First-principles data

We ran r2SCAN+U on Ba<sub>2</sub>W<sub>3</sub>O<sub>10</sub> in C2/m and found that its volume is 13.6 Å³ per atom.
When AgAuIn<sub>2</sub>O<sub>4</sub> in P-6m2 is calculated with r2SCAN+SOC (remark: The undoped crystal's own electrons and holes change the coefficient by 10 μV/K or more up to 10²⁰ per cm³ at 300 K, up to 10²¹ at 600 K and up to 10²¹ at 900 K, and the second set's often at heavier doping and lower temperature too. Those values hang on the overlap, and on giving electrons and holes the same relaxation time. r2SCAN can close a real gap. HSE06 gives these bands a gap of 0.59 eV), the undoped Seebeck coefficient (300 K) is 63 μV/K, the undoped Seebeck coefficient (600 K) is 35 μV/K and the undoped Seebeck coefficient (900 K) is 23 μV/K.
We ran DFT-HSE06 on Na2S5 in Pnma and found that its electronic permittivity is 3.77, its refractive index is 1.94, its birefringence is 0.198, its reflectance below the gap is 0.102 and its electronic polarisability is 18.6 Å³ per formula unit.
We ran r2SCAN+SOC on p-type conduction in Cu<sub>2</sub>HgGeTe<sub>3</sub>S in Cm (remark: The undoped crystal's own electrons and holes change the coefficient by 10 μV/K or more up to 10²⁰ per cm³ at 300 K, up to 10²⁰ at 600 K and up to 10²⁰ at 900 K, and the second set's often at heavier doping and lower temperature too. Those values, of which some even have their sign reversed, hang on the overlap, and on giving electrons and holes the same relaxation time. r2SCAN can close a real gap. HSE06 gives these bands a gap of 0.27 eV) and found that its Seebeck coefficient at 600 K (doping 1e+18 per cm³) is -6 μV/K, its Seebeck coefficient at 600 K (doping 1e+19 per cm³) is 6 μV/K, its Seebeck coefficient at 600 K (doping 1e+20 per cm³) is 84 μV/K and its Seebeck coefficient at 600 K (doping 1e+21 per cm³) is 84 μV/K.
We ran HSE06+SOC on holes in MgB2O4 in C2/c and found that its Seebeck coefficient at 300 K (doping 1e+18 per cm³) is 777 μV/K, its Seebeck coefficient at 300 K (doping 1e+19 per cm³) is 579 μV/K, its Seebeck coefficient at 300 K (doping 1e+20 per cm³) is 381 μV/K and its Seebeck coefficient at 300 K (doping 1e+21 per cm³) is 187 μV/K.
When p-type conduction in rock salt yttrium monoarsenide in Fm-3m is calculated with HSE06+SOC, the Seebeck coefficient at 300 K (doping 1e+18 per cm³) is -12 μV/K, the Seebeck coefficient at 300 K (doping 1e+19 per cm³) is -12 μV/K, the Seebeck coefficient at 300 K (doping 1e+20 per cm³) is -9 μV/K and the Seebeck coefficient at 300 K (doping 1e+21 per cm³) is 17 μV/K.
When KNaThF<sub>6</sub> in P-3 (T/K = 300) is calculated with DFT-r2SCAN, the median free path (heat carriers) is 6.9 nm, the median speed (heat carriers) is 1.8 km/s and the median lifetime (heat carriers) is 4.1 ps.
When Cu<sub>2</sub>InBSe<sub>4</sub> in I-4 is calculated with HSE06+SOC, the undoped Seebeck coefficient (900 K) is -640 μV/K.
We ran r2SCAN+SOC on p-type conduction in zinc telluride in P6<sub>4</sub>22 (remark: The undoped crystal's own electrons and holes change the coefficient by 10 μV/K or more up to 10¹⁸ per cm³ at 900 K, and the second set's often at heavier doping and lower temperature too. Those values hang on the gap, and on giving electrons and holes the same relaxation time. r2SCAN usually makes a gap too narrow. HSE06 gives these bands a gap of 1.28 eV) and found that its Seebeck coefficient at 900 K (doping 1e+18 per cm³) is 534 μV/K, its Seebeck coefficient at 900 K (doping 1e+19 per cm³) is 382 μV/K, its Seebeck coefficient at 900 K (doping 1e+20 per cm³) is 194 μV/K and its Seebeck coefficient at 900 K (doping 1e+21 per cm³) is 58 μV/K.
We ran r2SCAN+rVV10 on Mn<sub>3</sub>AlTe<sub>6</sub> in Pm and found that its mean phonon frequency (Mn) is 154 cm-1, its mean phonon frequency (Al) is 278 cm-1 and its mean phonon frequency (Te) is 91 cm-1.
We ran DFT-HSE06 on zinc tantalate in Imm2 and found that its electronic permittivity is 4.68, its refractive index is 2.16, its birefringence is 0.124, its reflectance below the gap is 0.135 and its electronic polarisability is 14.3 Å³ per formula unit.
When ZnTi<sub>4</sub>N<sub>3</sub> in P6<sub>3</sub>/mmc is calculated with DFT-r2SCAN, the resistivity at 300 K (a) is 60 μΩ cm and the resistivity at 300 K (c) is 88 μΩ cm.